DFT results

formula  symmetry  case  method  remark  result
Zr2MoGe2  P4/mbm  (100) surface, 6.8 Å film  PBEsol  -  work function 4.0 eV
K2NiF4-type Sr$_{2}$RuO$_{4}$  -  (001) surface, 6.3 Å film  HSE06  -  work function 3.0 eV
Y$_{2}$ScZn  P4mm, #99  (110) surface, 9.7 Å film  PET-OMAD-S (machine-learned potential)  -  surface energy 0.9 J/m²
Hg$_{2}$InSe  C2/m, #12  (110) surface, 3.9 Å film  HISS  -  electron affinity 3.8 eV
CsIBr$_{2}$  R-3m, #166  (11-20) surface, 12.8 Å film  rev-vdW-DF2  -  ionization energy 6.0 eV
V$_{2}$Ru$_{3}$Ir$_{3}$  P-6m2, #187  Cu$_\text{Ir}$, 1 in 9  r²SCAN+SOC  doubtful: it includes the strain energy of another functional's geometry  substitution energy 1.1 eV
Ca$_{2}$InBi$_{5}$  I4/mmm, #139  neutral Ca$_\text{In}$, 32-atom cell, from the pure elements  PBEsol  -  formation energy -1.1 eV
Sn4P7N  R3  -  MACE-MPA-0 (machine-learned potential)  -  elastic Debye temperature 285.9 K
Sb4SeTe5  Cm  I substituting for Te (site 3 of 5), 1 in 15  HSE06+D3(BJ)  -  calculated widest gap near the Fermi level 0.209 eV; calculated gap between filled and empty levels 0.000 eV
Ti$_{4}$Mo  I4/m, #87  -  r²SCAN  -  formation energy 0.0 eV per atom
wurtzite InBi  -  (11-20) surface, 4.7 Å film  PBEsol  -  surface energy 0.3 J/m²
HfZrCuSi$_{4}$  -  (001)-oriented film, about 7 Å thick (on the ordered crystal's own axes)  HISS  -  density of states within about 0.2 eV of the Fermi level 0.275 states/eV per atom